Calculated properties

Compound  Symmetry  System  Theory  Result
PtPbSe  Pca21  on the lattice of PtSnSe  HLE17  calculated band gap 0.00 eV
delafossite CuAlO$_2$  No. 166  -2% [0001] uniaxial strain  GLLB-SC  calculated minimum direct band gap 4.542 eV